First-principles data

RPBE + a Boltzmann size-effect model predicts that CoMo$_2$B$_2$ (space group Immm) (single-crystalline, specularity parameter p = 0, average over crystal orientations) (remark: not checked against measurements; its bulk resistivity comes from a calculation that missed its lab check) has a thin-film resistivity at 295 K (5 nm thick) of 33.5 μΩ cm, a thin-film resistivity at 295 K (10 nm thick) of 27.7 μΩ cm, a thin-film resistivity at 295 K (20 nm thick) of 24.8 μΩ cm and a thin-film resistivity at 295 K (50 nm thick) of 23.2 μΩ cm. ωB97M-V//r²SCAN+rVV10 gives the etch reaction CoCl2(s) + THF(g) → CoCl2(THF)(g) of CoCl$_2$ in its bulk form (space group R-3m) (remark: only r2SCAN+rVV10 has a lab check's verdict) an overall reaction energy per atom removed of 1.35 eV. harmonic transition-state theory on RPBE//rev-vdW-DF2 predicts that the reaction Ru(CH2CHCHCH2)(PhEt)* → Ru(CH2CHCHCH2)* + PhEt* on Ru(0001) precovered with 7.5 NH per nm² (1.59 nm² cell, PhEt: ethylbenzene) (remark: the saddle is mainly another motion than the bond's breaking; may be too fast, as any rise to the separated fragments isn't counted; the reactant is unbound in this method, so this means little) has a log10 of the forward rate constant in s⁻¹ (200 °C) of 8.0, a log10 of the forward rate constant in s⁻¹ (300 °C) of 9.0 and a log10 of the forward rate constant in s⁻¹ (400 °C) of 9.7. PBEsol + Boltzmann transport with a constant mean free path gives LaRu3B2 (space group P6/mmm) (r2SCAN structure) (remark: the same calculation in r2SCAN missed its lab check) an apparent carrier density from the size of the mean Hall coefficient at 295 K of 6.92 ×10²² cm⁻³ and a Hall mobility at 295 K per nm of mean free path of 0.845 cm²/(V s).